Simulation summary

[rev-vdW-DF2] a 4-atom Zn cluster on α-cristobalite SiO2(101) with 4.9 F per nm², unreacted with the surface (remark: the same calculation in r2SCAN+rVV10 missed its lab check; the flat form may be barely stable, or a saddle; the flat form isn't level): total energy difference, heaped or upright configuration minus flat-lying configuration = -0.33 eV